First-principles data

SiCl₄ on clean diamond(100) with an (2×1) reconstruction of unbuckled dimers, coverage 0.99 per nm², intact
functional: r2SCAN+rVV10
remark: a lower magnetic state wasn't used; at best metastable, as a reacted form is lower in r2SCAN+rVV10
shortest non-bonded adsorbate Cl to surface C distance: 3.40 Å
largest change in d(Si–Cl) from the free to the adsorbed molecule: 0.004 Å